When rhombohedral Au2BiTe [R-3m] is calculated with r2SCAN+rVV10, the plasma frequency is 7.45 eV, the rms Fermi velocity is 10.4 ×10⁵ m/s, the resistivity times mean free path is 9.82 ×10⁻¹⁶ Ω m², the lowest plasma frequency is 7.34 eV, the highest plasma frequency is 7.50 eV and the resistivity times mean free path along best axis is 9.75 ×10⁻¹⁶ Ω m².
When NaTl2Ni2F7 [I4/mmm] is calculated with r2SCAN+U, the field gradient Vzz (Na) is 0.025 ×10²¹ V/m², the field gradient's asymmetry (Na) is 0.01, the quadrupole coupling size (Na) is 0.062 MHz, the highest NQR line (Na) is 0.031 MHz, the field gradient Vzz (Tl) is 3.67 ×10²¹ V/m² and the field gradient's asymmetry (Tl) is 0.00.